First-principles data

SevenNet-0 (machine-learned potential) predicts that LaIrAl₆ (P4/mmm) has a G_H of 24.73 GPa, a VRH Young's modulus of 68.08 GPa, a C11 of 139.4 GPa, a C12 of 64.18 GPa, a C13 of 73.23 GPa and a C33 of 127.2 GPa.
hybrid DFT (HSE06) predicts that Sn₃PtS₇Te (R3m) (+3% [0001] uniaxial strain) has an electron effective mass of 0.49 m₀.
DFT (r2SCAN) predicts that V₃C (Cmcm) (remark: doubtful: two programs disagree under PBEsol) has an optical reflectance for 589 nm light of 55.23 %, a 589 nm refractive index of 4.043, an extinction coefficient κ (λ = 589 nm) of 3.270 and an extinction coefficient κ (λ = 193 nm) of 2.551.
MACE-MPA-0 (machine-learned potential) predicts that Hf5TaGeC3 (P3m1) has a lowest zone-centre optic mode frequency (negative when imaginary) of -45.37 cm-1.
HSE06+D3(BJ) gives GeS₂ (P4₂/nmc) a calculated direct gap E_g,dir of 2.618 eV.
rev-vdW-DF2 predicts that TeOI2 (Pmmn) has a harmonic average of the effective mass of holes over crystal directions of 1.087 m₀, a G_H of 9.92 GPa, a VRH Young's modulus of 24.71 GPa and a Poisson's ratio ν_H in the Hill approximation of 0.245.
hybrid DFT (HSE06) gives KPdAu₃C₆N₆ (P312) (remark: doubtful: a missing or small moment may come from starting with too little spin, or none) a calculated bandgap energy of 0.00 eV.
PET-OMat-S (machine-learned potential) predicts that BaPd₂O₃ (Cmmm) has a lowest zone-centre optic mode frequency (negative when imaginary) of -173.5 cm-1.
DFT (LDA) gives α-YSF (P4/nmm) a C33 of 201.3 GPa, a C44 of 67.77 GPa, a Poisson's ratio ν_H in the Hill approximation of 0.269, a longitudinal acoustic velocity (polycrystalline average) of 6.537 km s⁻¹, a transverse elastic wave velocity in the polycrystal of 3.676 km s⁻¹ and a θ_D from elastic constants of 491.6 K.
DFT-PBEsol predicts that ZnVAlO₄ (Imma) (FM ordering) has a ΔH_f of -2.40 eV per atom.
DFT-PBEsol gives PbIn₂Te₄ (I422) (lattice fixed to that of BaIn₂Te₄) a harmonic average of the effective mass of holes over crystal directions of 0.322 m₀.
DFT (r2SCAN) gives MgV2S4 (Pnnm) a harmonic average of the effective mass of holes over crystal directions of 0.961 m₀.
DFT (r2SCAN) predicts that LaRuAl (C2/m) has a ΔH_f of -0.50 eV per atom.
optB88-vdW predicts that PtSSe (I2₁2₁2₁) has a volume of 21.0 Å^3/atom.
DFT (r2SCAN) gives Cd₃Mg₃S₂Te₄ (P3m1) a B_0 of 44 GPa.
WC predicts that BiTe (F-43m) (remark: doubtful: it includes the strain energy of another functional's geometry) has an energy relative to the rock-salt phase of 337.1 meV/atom.